With DFT (r2SCAN), we obtain for Fe3Zn (space group P-6m2) (remark: without LO-TO splitting) a top zone-centre optical mode of 367 cm-1.

With hybrid DFT (HSE06), we obtain for CuAu₂Pt₃ (space group P3̄m1, No. 164) (under uniaxial strain of -1.5% in the [11̄00] direction) (remark: without LO-TO splitting) a top zone-centre optical mode of 231 cm-1.

Calculations on Al₄GeHfO₁₀ (space group Amm2, No. 38) with DFT (PBEsol) (remark: without LO-TO splitting) yield a top zone-centre optical mode of 867 cm-1.

Calculations on AlIn₂P₂As (space group I4̄m2, No. 119) (ε_biax = -0.8% in the (001) plane) with PET-OMAD-S+D3(BJ) (machine-learned potential) (remark: without LO-TO splitting) yield a top zone-centre optical mode of 416 cm-1.

With DFT (PBEsol), we obtain for ZnMn₂Y (space group R3m, No. 160) (remark: without LO-TO splitting) a top zone-centre optical mode of 316 cm-1.

With hybrid DFT (HSE06), we obtain for zirconium disilicide (space group Cmcm, No. 63) (uniaxial [100] strain of +3%, laterally clamped) (remark: without LO-TO splitting) a top zone-centre optical mode of 434 cm-1.

Calculations on InMn₂B₂ (space group Cmmm, No. 65) with DFT (r2SCAN) (remark: without LO-TO splitting) yield a top zone-centre optical mode of 926 cm-1.

With DFT (PBEsol), we obtain for ScTiNi4Al2 (space group P4/mmm) (remark: without LO-TO splitting) a top zone-centre optical mode of 355 cm-1.

With DFT (r2SCAN), we obtain for dilead trioxide (space group P2₁/c, No. 14) (at p = 12 GPa) (remark: without LO-TO splitting) a top zone-centre optical mode of 634 cm-1.

Calculations on SnNiNb (space group F4̄3m, No. 216) (at p = 4.5 GPa) with HSE12s (remark: without LO-TO splitting) yield a top zone-centre optical mode of 237 cm-1.

Calculations on cadmium aluminum oxide (space group P4̄2m, No. 111) with DFT (PBEsol) (remark: doubtful: two programs disagree under PBEsol; without LO-TO splitting) yield a top zone-centre optical mode of 724 cm-1.

Calculations on AlGa₃Zn₂O₈ (space group R3̄m, No. 166) with DFT (PBEsol) (remark: without LO-TO splitting) yield a top zone-centre optical mode of 697 cm-1.

Calculations on InMgBr₂Cl (space group P4/mmm, No. 123) (under uniaxial strain of +3% in the [110] direction) with hybrid DFT (HSE06) (remark: without LO-TO splitting) yield a top zone-centre optical mode of 319 cm-1.

Calculations on AgCaAsO₄ (space group Cmcm, No. 63) with DFT (r2SCAN) (remark: without LO-TO splitting) yield a top zone-centre optical mode of 855 cm-1.

Calculations on CaLi₄P₂ (space group R3̄m, No. 166) with PET-OMat-S+D3(BJ) (machine-learned potential) (remark: without LO-TO splitting) yield a top zone-centre optical mode of 511 cm-1.

With PET-MAD-S 1.6 (machine-learned potential), we obtain for BaP₂ (space group I4₁/amd, No. 141) (remark: without LO-TO splitting) a top zone-centre optical mode of 314 cm-1.